Computed values

Compound	Symmetry	Case	Functional	Remark	Result
trigonal AlZnPd4Zr2	No. 164	neutral V_Zn, 72-atom cell	HSE06	-	near-Fermi-level density of states (DOS, window half-width ≈ 0.4 eV) 0.462 states/eV per atom
tetragonal Pt3Mg5	No. 140	-	EAM (force field)	doubtful: it relaxed to a cell whose proportions differ from the given one's by over 8%	minimum optical phonon frequency ω_min at the Γ point (imaginary modes negative) -27.40 cm-1
Cs3Rb2AuBi2	R-3m	neutral Rb vacancy, 32-atom cell	HSE06	-	calculated largest Eg near the Fermi energy 0.749 eV; total spin moment per cell 1 μ_B; max. atomic spin moment ms 0.062 μ_B
trigonal Ni2IrSb6	No. 162	-	r²SCAN	-	near-Fermi-level density of states (DOS, window half-width ≈ 0.4 eV) 0.297 states/eV per atom
orthorhombic NiIrY2	No. 38	(1 1 0) face, 8.4 Å film	HSE06	-	workfunction 3.4 eV
hexagonal PbCuY	No. 186	(10-10) face, 7.9 Å film	HSE06	doubtful: it includes the strain energy of another functional's geometry	surface energy 1.3 J/m2
trigonal SnZrHf2Se8	No. 156	Al_Sn, 1 in 4	HISS	-	calculated largest Eg near the Fermi energy 1.059 eV; calculated electronic gap between occupied and empty levels 0.000 eV; max. atomic spin moment ms 0.179 μ_B
triclinic Al2Ga3PAs4	No. 1	neutral Al_As (site 4 of 4), 30-atom cell, from the pure elements	r²SCAN	doubtful	E_form 3.0 eV
triclinic ZnCd5S4Se2	No. 1	Br_S (site 1 of 4), 1 in 8	LDA	doubtful: it includes the strain energy of another functional's geometry	energy of substitution 0.9 eV
rhombohedral Bi4Pd5Mg4	No. 160	neutral Mg_i, 52-atom cell	r²SCAN	-	near-Fermi-level density of states (DOS, window half-width ≈ 0.4 eV) 0.324 states/eV per atom
CoNi2Al2	R-3m	(10-11) surface, 9.1 Å film	r2SCAN+rVV10	-	near-Fermi-level density of states (DOS, window half-width ≈ 0.2 eV) 0.685 states/eV per atom; spin polarization ratio near the Fermi energy -35.04 %; max. atomic spin moment ms 1.309 μ_B
tetragonal Mo8Ta	No. 139	(1 1 0) face, 6.7 Å film	r²SCAN	-	surface energy 3.1 J/m2
monoclinic RhNb	No. 10	Ti_Nb (site 1 of 2), 1 in 12	r²SCAN	doubtful: the cells may differ in a second way, such as a distortion that only some of them made, so their differences needn't come from the stated change	a 4.744 Å; b 2.890 Å; lattice parameter c 7.172 Å
monoclinic Al8Sc3La	No. 8	-	HSE03+SOC	-	near-Fermi-level density of states (DOS, window half-width ≈ 0.4 eV) 0.483 states/eV per atom
monoclinic AgKRbP	No. 11	-	r²SCAN	-	a 6.260 Å; b 6.010 Å; lattice parameter c 6.523 Å
CaZn	Pm-3m	(110) surface, 5.1 Å film	PBEsol	-	calculated band gap 0.0 eV
YCu3O4	Pm-3n	P substituting for O, 1 in 16	SevenNet-l3i5 (machine-learned potential)	-	energy of substitution 3.5 eV
orthorhombic ordered CdS0.5Se0.5	No. 59	neutral Se_S, 32-atom cell, from the pure elements	PBEsol	-	E_form 0.2 eV
hexagonal yttrium oxide	No. 164	Rh_Y, 1 in 12	PBEsol	-	energy of substitution 8.4 eV
trigonal BiSnAuPd	No. 156	neutral Au_Pd, 36-atom cell	HISS	-	near-Fermi-level density of states (DOS, window half-width ≈ 0.4 eV) 0.350 states/eV per atom
monoclinic FeSc2Si2	No. 12	Al_Si (3-fold site), 1 in 12	r2SCAN+SOC	-	near-Fermi-level density of states (DOS, window half-width ≈ 0.4 eV) 0.599 states/eV per atom
monoclinic BiPd8Pt2	No. 12	-	LDA	-	near-Fermi-level density of states (DOS, window half-width ≈ 0.4 eV) 1.254 states/eV per atom
orthorhombic ordered InP0.5As0.5	No. 29	(1 0 0) face, 10.9 Å film	r2SCAN+rVV10	-	VBM depth below vacuum 5.2 eV
C54 titanium digermanide	No. 70	(0 1 0) face, 10.7 Å film	LDA	-	near-Fermi-level density of states (DOS, window half-width ≈ 0.2 eV) 0.526 states/eV per atom